crystal	symmetry	system	theory	remark	result
corundum (aluminum oxide)	-	zirconium at the aluminum position (Zr(Al)), net spin 0 μB at charge +1 and 1 μB at charge 0	HISS	such values missed their lab check	emission linewidth at 0 K for hole capture by the 0 charge state 0.75 eV
zinc-blende GaP	F-43m	Sn on P's site, net spin 2 μB at charge +1 and 1 μB at charge 0	HISS	the spin is unsure; such values missed their lab check	photoluminescence linewidth at 0 K for recombination of a conduction-band electron with the defect in charge state +1 0.20 eV